{"compound": "MgPb3S2Se2", "space_group": "R3m", "system": "Sb replacing Pb (SbPb) (next to 6 S), 1-in-12 replacement", "method": "PET-MAD-S 1.6 (machine-learned potential)", "substitution energy [eV]": 1.58}
{"compound": "Cu2ZnSnS4", "space_group": "I-42m", "system": "Zr substituting for Zn, 1 in 4", "method": "PET-OMat-S (machine-learned potential)", "substitution energy [eV]": -0.75}
{"compound": "tetradymite-type Sb2SeTe2", "system": "Mo replacing Sb (MoSb), 1-in-14 replacement", "method": "rVV10", "substitution energy [eV]": 0.81}
{"compound": "TaIr", "space_group": "Pmma", "system": "Mn replacing Ir (MnIr) (site 1 of 2), 1-in-12 replacement", "method": "GGA-PBEsol", "substitution energy [eV]": 1.57}
{"compound": "Y5ZrN6", "space_group": "C2/m", "system": "C replacing N (CN) (site 1 of 2), 1-in-18 replacement", "method": "DFT-LDA", "remark": "doubtful: it includes the strain energy of another functional's geometry", "substitution energy [eV]": 3.78}
{"compound": "KCd2F5", "space_group": "Immm", "system": "Br substituting for F (3-fold site), 1 in 20", "method": "r2SCAN+D4", "remark": "doubtful: it includes the strain energy of another functional's geometry", "substitution energy [eV]": 2.90}
{"compound": "SiSn", "space_group": "Pmna", "system": "Al replacing Sn (AlSn), 1-in-16 replacement", "method": "r2SCAN+SOC", "remark": "doubtful: it includes the strain energy of another functional's geometry", "substitution energy [eV]": -0.24}
{"compound": "V2Si2O7", "space_group": "Fd-3m", "system": "S replacing O (S_O) (next to 4 V), 1-in-28 replacement", "method": "GGA-PBEsol", "substitution energy [eV]": 4.67}